Q: What does r2SCAN give for cubic NNb₆Zn₆ (space group No. 227)?
A: The ħω_p (intraband, unscreened) is 2.28 eV, the energy of the lowest plasmon mode is 17.60 eV, the percentage of solar radiation absorbed by an opaque slab is 41 %, the luminous transmittance T_lum for a 10 nm thin film is 18 % and the mean interband ε″ (800–2500 nm) is 47.

Q: What does r2SCAN give for ZrPd15In4 (space group P4/mmm)?
A: The ħω_p (intraband, unscreened) is 3.67 eV, the minimum Drude plasma frequency over polarization directions is 2.47 eV, the Q_LSP (−ε′/ε″) at 633 nm is 0.24, the percentage of solar radiation absorbed by an opaque slab is 39 %, the luminous transmittance T_lum for a 10 nm thin film is 18 % and the hyperbolic spectral bandwidth Δ(ħω) is 0.00 eV.

Q: What does r2SCAN give for hexagonal Ca₃In₃PtSn₂ (space group No. 189)?
A: The ħω_p (intraband, unscreened) is 3.24 eV, the energy of the lowest plasmon mode is 12.22 eV, the Q_LSP (−ε′/ε″) at 633 nm is 0.03, the percentage of solar radiation absorbed by an opaque slab is 44 %, the luminous transmittance T_lum for a 10 nm thin film is 19 % and the hyperbolic spectral bandwidth Δ(ħω) is 0.00 eV.

Q: What does r2SCAN give for cubic EuH₃Ni (space group No. 221)?
A: The ħω_p (intraband, unscreened) is 4.17 eV, the energy of the lowest plasmon mode is 9.10 eV, the percentage of solar radiation absorbed by an opaque slab is 53 %, the luminous transmittance T_lum for a 10 nm thin film is 55 % and the mean interband ε″ (800–2500 nm) is 11.

Q: What does r2SCAN give for orthorhombic Mg₂Pd₃Pt (space group No. 65)?
A: The ħω_p (intraband, unscreened) is 5.15 eV, the minimum Drude plasma frequency over polarization directions is 4.32 eV, the Q_LSP (−ε′/ε″) at 633 nm is 0.32, the percentage of solar radiation absorbed by an opaque slab is 35 %, the luminous transmittance T_lum for a 10 nm thin film is 24 % and the hyperbolic spectral bandwidth Δ(ħω) is 0.00 eV.

Task: estimate the r2SCAN result for monoclinic Al₃La₃Ru₂ (space group No. 12).
Answer: ħω_p (intraband, unscreened) 3.02 eV, minimum Drude plasma frequency over polarization directions 2.37 eV, energy of the lowest plasmon mode 13.69 eV, percentage of solar radiation absorbed by an opaque slab 43 %, luminous transmittance T_lum for a 10 nm thin film 23 % and hyperbolic spectral bandwidth Δ(ħω) 0.00 eV

Q: What does r2SCAN give for tetragonal Sc₄Se₃Si (space group No. 139)?
A: The ħω_p (intraband, unscreened) is 4.12 eV, the minimum Drude plasma frequency over polarization directions is 3.07 eV, the energy of the lowest plasmon mode is 18.23 eV, the percentage of solar radiation absorbed by an opaque slab is 57 %, the luminous transmittance T_lum for a 10 nm thin film is 44 % and the hyperbolic spectral bandwidth Δ(ħω) is 0.00 eV.

Q: What does r2SCAN give for trigonal NbTa₂ (space group No. 164)?
A: The ħω_p (intraband, unscreened) is 6.87 eV, the energy of the lowest plasmon mode is 21.79 eV, the Q_LSP (−ε′/ε″) at 633 nm is 0.41, the percentage of solar radiation absorbed by an opaque slab is 32 %, the luminous transmittance T_lum for a 10 nm thin film is 36 % and the hyperbolic spectral bandwidth Δ(ħω) is 0.00 eV.

Task: estimate the r2SCAN result for Ti8PdCu3 (space group P4/mmm).
Answer: ħω_p (intraband, unscreened) 3.00 eV, minimum Drude plasma frequency over polarization directions 1.99 eV, energy of the lowest plasmon mode 14.50 eV, Q_LSP (−ε′/ε″) at 633 nm 0.10, percentage of solar radiation absorbed by an opaque slab 40 % and luminous transmittance T_lum for a 10 nm thin film 16 %

Task: estimate the r2SCAN result for Ca2ScPd2 (space group P4/mbm).
Answer: ħω_p (intraband, unscreened) 2.86 eV, minimum Drude plasma frequency over polarization directions 2.73 eV, energy of the lowest plasmon mode 10.05 eV, Q_LSP (−ε′/ε″) at 633 nm 0.40, percentage of solar radiation absorbed by an opaque slab 43 % and luminous transmittance T_lum for a 10 nm thin film 35 %

Q: What does r2SCAN give for rhombohedral Ag₃Ca₄In (space group No. 166)?
A: The ħω_p (intraband, unscreened) is 3.75 eV, the minimum Drude plasma frequency over polarization directions is 3.55 eV, the energy of the lowest plasmon mode is 10.34 eV, the Q_LSP (−ε′/ε″) at 633 nm is 1.5, the percentage of solar radiation absorbed by an opaque slab is 30 % and the luminous transmittance T_lum for a 10 nm thin film is 59 %.

Q: What does r2SCAN give for tetragonal MoPdZr₂ (space group No. 123)?
A: The ħω_p (intraband, unscreened) is 4.34 eV, the minimum Drude plasma frequency over polarization directions is 4.21 eV, the energy of the lowest plasmon mode is 11.52 eV, the percentage of solar radiation absorbed by an opaque slab is 39 %, the luminous transmittance T_lum for a 10 nm thin film is 19 % and the hyperbolic spectral bandwidth Δ(ħω) is 0.00 eV.

Task: estimate the r²SCAN+rVV10 result for monoclinic BiPSn (space group No. 12).
Answer: ħω_p (intraband, unscreened) 6.18 eV, minimum Drude plasma frequency over polarization directions 4.55 eV, energy of the lowest plasmon mode 15.13 eV, Q_LSP (−ε′/ε″) at 633 nm 0.64, percentage of solar radiation absorbed by an opaque slab 29 % and luminous transmittance T_lum for a 10 nm thin film 19 %

Task: estimate the r2SCAN result for trigonal HgTlY (space group No. 164).
Answer: ħω_p (intraband, unscreened) 2.03 eV, minimum Drude plasma frequency over polarization directions 1.80 eV, energy of the lowest plasmon mode 11.43 eV, percentage of solar radiation absorbed by an opaque slab 42 %, luminous transmittance T_lum for a 10 nm thin film 17 % and hyperbolic spectral bandwidth Δ(ħω) 0.00 eV

Task: estimate the r2SCAN result for Ti3Rh4Zn (space group R-3m).
Answer: ħω_p (intraband, unscreened) 3.42 eV, minimum Drude plasma frequency over polarization directions 3.22 eV, energy of the lowest plasmon mode 12.58 eV, percentage of solar radiation absorbed by an opaque slab 48 %, luminous transmittance T_lum for a 10 nm thin film 21 % and hyperbolic spectral bandwidth Δ(ħω) 0.00 eV

Task: estimate the r2SCAN result for tetragonal Ge₄La₂Rh₃Ru (space group No. 115).
Answer: ħω_p (intraband, unscreened) 3.33 eV, minimum Drude plasma frequency over polarization directions 2.89 eV, energy of the lowest plasmon mode 14.15 eV, percentage of solar radiation absorbed by an opaque slab 48 %, luminous transmittance T_lum for a 10 nm thin film 29 % and hyperbolic spectral bandwidth Δ(ħω) 0.00 eV

Task: estimate the r2SCAN result for MgNiP (space group P-62m).
Answer: ħω_p (intraband, unscreened) 3.91 eV, minimum Drude plasma frequency over polarization directions 3.02 eV, energy of the lowest plasmon mode 1.80 eV, above-plasmon transparency window width 0.00 eV, percentage of solar radiation absorbed by an opaque slab 53 % and luminous transmittance T_lum for a 10 nm thin film 36 %

Task: estimate the r2SCAN result for hexagonal CaGa₂LaPt₈ (space group No. 191).
Answer: ħω_p (intraband, unscreened) 3.81 eV, minimum Drude plasma frequency over polarization directions 3.43 eV, energy of the lowest plasmon mode 22.51 eV, Q_LSP (−ε′/ε″) at 633 nm 0.33, percentage of solar radiation absorbed by an opaque slab 38 % and luminous transmittance T_lum for a 10 nm thin film 23 %

Q: What does r2SCAN give for tetragonal Ga₄Rh₃Sr₂Zn (space group No. 115)?
A: The ħω_p (intraband, unscreened) is 4.54 eV, the minimum Drude plasma frequency over polarization directions is 3.33 eV, the energy of the lowest plasmon mode is 12.48 eV, the Q_LSP (−ε′/ε″) at 633 nm is 0.58, the percentage of solar radiation absorbed by an opaque slab is 33 % and the luminous transmittance T_lum for a 10 nm thin film is 32 %.

Task: estimate the r2SCAN result for FeCoPt (space group P63/mmc).
Answer: ħω_p (intraband, unscreened) 5.17 eV, minimum Drude plasma frequency over polarization directions 4.58 eV, energy of the lowest plasmon mode 13.97 eV, onset of interband transitions 0.44 eV, percentage of solar radiation absorbed by an opaque slab 38 % and luminous transmittance T_lum for a 10 nm thin film 12 %

Task: estimate the r2SCAN result for Y2ScPt3Si4 (space group P-4m2).
Answer: ħω_p (intraband, unscreened) 3.78 eV, minimum Drude plasma frequency over polarization directions 1.99 eV, energy of the lowest plasmon mode 17.40 eV, percentage of solar radiation absorbed by an opaque slab 47 %, luminous transmittance T_lum for a 10 nm thin film 31 % and hyperbolic spectral bandwidth Δ(ħω) 0.00 eV

Q: What does r2SCAN give for tetragonal CoNi₈ (space group No. 139)?
A: The ħω_p (intraband, unscreened) is 6.71 eV, the minimum Drude plasma frequency over polarization directions is 6.66 eV, the Q_LSP (−ε′/ε″) at 633 nm is 0.58, the percentage of solar radiation absorbed by an opaque slab is 26 %, the luminous transmittance T_lum for a 10 nm thin film is 17 % and the mean interband ε″ (800–2500 nm) is 40.

Task: estimate the r2SCAN result for tetragonal Ni₄P₄Zr₅ (space group No. 87).
Answer: ħω_p (intraband, unscreened) 2.88 eV, minimum Drude plasma frequency over polarization directions 2.53 eV, energy of the lowest plasmon mode 19.57 eV, percentage of solar radiation absorbed by an opaque slab 47 %, luminous transmittance T_lum for a 10 nm thin film 29 % and hyperbolic spectral bandwidth Δ(ħω) 0.00 eV

Q: What does r2SCAN give for tetragonal Ni₉Zn₂Zr (space group No. 123)?
A: The ħω_p (intraband, unscreened) is 3.45 eV, the minimum Drude plasma frequency over polarization directions is 2.47 eV, the energy of the lowest plasmon mode is 13.57 eV, the Q_LSP (−ε′/ε″) at 633 nm is 0.50, the percentage of solar radiation absorbed by an opaque slab is 36 % and the luminous transmittance T_lum for a 10 nm thin film is 21 %.

Q: What does r2SCAN give for trigonal AuLa₂Pd₆ (space group No. 164)?
A: The ħω_p (intraband, unscreened) is 2.87 eV, the minimum Drude plasma frequency over polarization directions is 2.32 eV, the energy of the lowest plasmon mode is 9.01 eV, the percentage of solar radiation absorbed by an opaque slab is 46 %, the luminous transmittance T_lum for a 10 nm thin film is 24 % and the hyperbolic spectral bandwidth Δ(ħω) is 0.00 eV.

Task: estimate the r²SCAN+rVV10 result for tetragonal SiTeZr (space group No. 129).
Answer: ħω_p (intraband, unscreened) 3.40 eV, minimum Drude plasma frequency over polarization directions 1.38 eV, energy of the lowest plasmon mode 18.29 eV, percentage of solar radiation absorbed by an opaque slab 56 %, luminous transmittance T_lum for a 10 nm thin film 34 % and hyperbolic spectral bandwidth Δ(ħω) 0.18 eV

Q: What does r2SCAN give for Nb3C2P (space group P63/mmc)?
A: The ħω_p (intraband, unscreened) is 4.24 eV, the minimum Drude plasma frequency over polarization directions is 3.84 eV, the energy of the lowest plasmon mode is 22.04 eV, the Q_LSP (−ε′/ε″) at 633 nm is 0.15, the percentage of solar radiation absorbed by an opaque slab is 36 % and the luminous transmittance T_lum for a 10 nm thin film is 18 %.

Task: estimate the r2SCAN result for tetragonal Ge₂Ni₂Zr (space group No. 129).
Answer: ħω_p (intraband, unscreened) 3.93 eV, minimum Drude plasma frequency over polarization directions 3.71 eV, energy of the lowest plasmon mode 17.94 eV, percentage of solar radiation absorbed by an opaque slab 46 %, luminous transmittance T_lum for a 10 nm thin film 24 % and hyperbolic spectral bandwidth Δ(ħω) 0.00 eV

Task: estimate the r2SCAN result for tetragonal Ca₂Pd₄Sb₃Sn (space group No. 115).
Answer: ħω_p (intraband, unscreened) 4.83 eV, minimum Drude plasma frequency over polarization directions 4.55 eV, energy of the lowest plasmon mode 13.27 eV, Q_LSP (−ε′/ε″) at 633 nm 0.87, percentage of solar radiation absorbed by an opaque slab 39 % and luminous transmittance T_lum for a 10 nm thin film 54 %

Task: estimate the r2SCAN result for orthorhombic In₅Ir₂Sr (space group No. 71).
Answer: ħω_p (intraband, unscreened) 4.19 eV, minimum Drude plasma frequency over polarization directions 3.87 eV, energy of the lowest plasmon mode 12.14 eV, Q_LSP (−ε′/ε″) at 633 nm 0.18, percentage of solar radiation absorbed by an opaque slab 41 % and luminous transmittance T_lum for a 10 nm thin film 27 %

Task: estimate the r2SCAN result for monoclinic HfSe₄Zr₂ (space group No. 12).
Answer: ħω_p (intraband, unscreened) 2.03 eV, minimum Drude plasma frequency over polarization directions 1.24 eV, energy of the lowest plasmon mode 2.02 eV, above-plasmon transparency window width 0.00 eV, percentage of solar radiation absorbed by an opaque slab 58 % and luminous transmittance T_lum for a 10 nm thin film 61 %

Q: What does r2SCAN give for orthorhombic MoW₅ (space group No. 65)?
A: The ħω_p (intraband, unscreened) is 7.22 eV, the minimum Drude plasma frequency over polarization directions is 7.10 eV, the energy of the lowest plasmon mode is 15.73 eV, the percentage of solar radiation absorbed by an opaque slab is 38 %, the luminous transmittance T_lum for a 10 nm thin film is 17 % and the hyperbolic spectral bandwidth Δ(ħω) is 0.00 eV.